Crystal	Space group	Case	Method	Heat of formation [eV/atom]	lab value
monoclinic NbTa2LaN6	Cm, #8	-	r2SCAN	-1.34	-
monoclinic Mo3KO8	C2/c, #15	-	r2SCAN+U	-2.06	-
rhombohedral AuCoSe2	R-3m, #166	no spin	r2SCAN+rVV10	-0.25	-
tetragonal Al4HfGeSb	P4/nmm, #129	-	r2SCAN	-0.07	-
orthorhombic CdPt4Th5	Pbam, #55	-	r2SCAN	-1.01	-
CuMg4V2O10	C2	-	r2SCANh	-2.54	-
tetragonal Ga5As4P	I-4m2, #119	-	r2SCAN+rVV10	-0.45	-
orthorhombic HfScLaO5	Pbam, #55	-	r2SCAN	-3.79	-
trigonal As	P-3m1, #164	-	r2SCAN+rVV10	0.01	As (yellow): formation enthalpy = 15 kJ/mol (298 K)
rhombohedral WOs4Mn3Ba8O24	R-3m, #166	-	r2SCAN+U	-2.42	-
tetragonal CuP3	P-4m2, #115	no spin	r2SCAN+rVV10	0.00	-
orthorhombic Fe2Ni2BaN4	Cmmm, #65	-	r2SCAN	-0.12	-
monoclinic In3FeCaO4	Cm, #8	-	r2SCAN	-1.70	-
CoRhO3	R3c	-	r2SCAN	-1.09	-
triclinic RuO7N2	P-1, #2	-	r2SCAN+rVV10	-0.37	-
orthorhombic Ir3Ru2Ti3Si2O20	Cmmm, #65	-	r2SCAN+U	-2.13	-